Simulation summary

| formula | symmetry | case | method | result |
|---|---|---|---|---|
| graphite (C) | P63/mmc | +1% uniaxial strain along [1-100] | LDA | strain energy per atom 2.819 meV atom⁻¹; stress along the uniaxial loading direction (positive for tension) 10.43 GPa |
| Sn4SSeTe2 | R3m | +1.2% biaxial strain parallel to (11-20) | GGA-PBEsol | strain energy per atom 2.281 meV atom⁻¹; mean in-plane stress σ∥ (positive = tensile) 1.093 GPa |